Computed values

When the band of the torsion of OH bonded to Hf (the higher in wavenumber of 2 such; one mode per cell) at the reacting site before the step O-Hf(C5H5)(OH)2* + H2O → O-Hf(OH)3* + CpH (earlier: HfCp(NMe2)3 binds at O-H and loses NMe2 as HNMe2, then H2O replaces the grafted group's NMe2 with OH, releasing HNMe2 (twice)) on SiO2(101) (α-cristobalite, 4.9 single silanols/nm²) (lateral cell size 1.6 nm²) is calculated with rev-vdW-DF2 (remark: not checked against measurements; less sure, as it couples to atoms that were held), the integrated IR absorption intensity per cell, polarised along the surface normal is 53 km/mol.